| Formula | Space group | Theory | Result |
|---|---|---|---|
| LaCo5P3 | Cmcm | r²SCAN | occupation n_5d per La atom 2.4; band center ε_5d − EF of occupied La states -3.25 eV; occupation n_4f per La atom 0.2; band center ε_4f − EF of occupied La states -2.04 eV; occupation n_3d per Co atom 7.9; band center ε_3d − EF of occupied Co states -2.20 eV |
| orthorhombic Cu2SiS3 | Cmc21 | r²SCAN | occupation n_3d per Cu atom 9.8; occupied Cu 3d band centre relative to the VBM -1.99 eV; occupation n_3p per Si atom 2.2; occupation n_3p per S atom 4.8; occupied S 3p band centre relative to the VBM -4.70 eV |
| cubic IrRuZrMg | F-43m | r²SCAN | occupation n_4d per Zr atom 3.0; band center ε_4d − EF of occupied Zr states -2.65 eV; occupation n_4d per Ru atom 7.7; band center ε_4d − EF of occupied Ru states -1.72 eV; occupation n_5d per Ir atom 8.2; band center ε_5d − EF of occupied Ir states -2.62 eV |
| monoclinic C10H16CdN6NiO2 | C2/c | r²SCAN+rVV10 | occupation n_4d per Cd atom 10; occupied Cd 4d band centre relative to the VBM -6.32 eV; occupation n_3d per Ni atom 8.6; occupied Ni 3d band centre relative to the VBM -1.26 eV; occupation n_2p per C atom 2.7; occupied C 2p band centre relative to the VBM -4.56 eV |